Computed values

According to r2SCAN+rVV10, WS$_{2}$ (2H, freestanding monolayer, 4% biaxial tension) with Cl in place of one S atom (remark: depends on the cell's size; not checked against measurements) has a neutral formation energy from Cl$_{2}$ gas and α-S of 1.13 eV.
At the rev-vdW-DF2 level, niobium atom replacing tungsten next to a missing selenium atom in a free-standing 2H-WSe$_{2}$ monolayer (remark: a carrier spreads over the cell; a lower bound, as the guest's own compounds aren't counted; not checked against measurements) shows a neutral defect formation energy (W-rich, Nb from bcc Nb) of 1.10 eV and a neutral defect formation energy (Se-rich, Nb from bcc Nb) of 0.36 eV.
According to r2SCAN+rVV10, carbon substituting for selenium in a free-standing black-phosphorus-like puckered GeSe monolayer (remark: a lower bound, as the guest's own compounds aren't counted; not checked against measurements) has a neutral formation energy, Ge-rich, with C from graphite of 3.65 eV and a neutral formation energy, Se-rich, with C from graphite of 3.82 eV.
At the r2SCAN+rVV10 level, an adatom of F on free-standing monolayer 1T-HfSe2 (remark: depends on the cell's size; not checked against measurements) shows a neutral defect formation energy referenced to F$_{2}$ gas of -2.21 eV.